First-principles data

compound & symmetry & method & mean distance from the Pb site to its 4 nearest neighbours [Å] \\
\hline
Zn2Pb2As3P & C2 & r2SCAN meta-GGA & 2.696 \\
C$_{14}$H$_{24}$Pb$_{2}$ & C2/m & HSE06+D3 & 2.204 \\
Sn8Ge3Pb5 & Pm & r2SCAN meta-GGA & 2.860 \\
Cu4Pb2SeSTe4 & No. 8 & r2SCAN meta-GGA & 2.863 \\
ZnPbHg$_{4}$S$_{2}$Se$_{4}$ & Cm & HSE06 hybrid DFT & 2.878 \\
Mg$_{2}$CdPbSeTe$_{3}$ & Pm & HSE06 hybrid DFT & 3.071 \\
Pb$_{4}$Te$_{2}$SSe & Cm & DFT (PBEsol) & 3.025 \\
BePbPSb & Cc & r2SCAN meta-GGA & 2.776 \\